First-principles data

| crystal | case | method | remark | transition level above valence band of monoclinic HfO2 (+3/+1) [eV] |
|---|---|---|---|---|
| H-decorated V_O near the interface between the (001) face of monoclinic HfO2 and amorphous SiO2 | z = 1.5 Å into m-HfO2, with z = 0 at interface 1 | TASK | one site in one model; the passivant doesn't stay bonded at the defect; the defect moves or rebonds away from this site; its depth differs with its charge; the same calculation in HSE06 missed its lab check | 2.63 |